PBEsol gives SrPbAsSbO6 (F-43m) an E_f of -1.62 eV/atom.
SevenNet-0 (machine-learned potential) gives Pd2TiZr (P4/mmm) an E_f of -0.58 eV/atom.
LDA predicts that CdCu4Hf (F-43m) has an E_f of -0.18 eV/atom.
GAM predicts that Fe6ZnGe (P4/mmm) has an E_f of -0.07 eV/atom.
r²SCAN+rVV10 gives AlGaIr2Zr2 (P-6m2) (remark: doubtful: it includes the strain energy of another functional's geometry) an E_f of -0.87 eV/atom.
optB88-vdW gives NbBiFe2O6 (R3) (remark: doubtful: it includes the strain energy of another functional's geometry) an E_f of -1.81 eV/atom.
HSE06 gives CoMn4Hf5 (P4/mmm) (remark: doubtful: it relaxed to a cell whose proportions differ from the given one's by over 8%) an E_f of 0.13 eV/atom.
PET-MAD-S 1.6 (machine-learned potential) predicts that alpha-Ta2C (P-3m1) has an E_f of -0.72 eV/atom. In experiments on Ta2C (P-3m1), the formation enthalpy is -51 kcal/mol (298 K).
MACE-MPA-0 (machine-learned potential) predicts that Ag5Ti2 (R-3m) has an E_f of 0.02 eV/atom.
PBEsol gives AuAgCs2Se2 (P-6m2) an E_f of -0.67 eV/atom.
optB88-vdW predicts that Mn2Hg2STe3 (Pmmm) (remark: doubtful: it includes the strain energy of another functional's geometry) has an E_f of 0.00 eV/atom.
PET-OMAD-S (machine-learned potential) gives Pt2CuZn (Cmmm) an E_f of -0.36 eV/atom.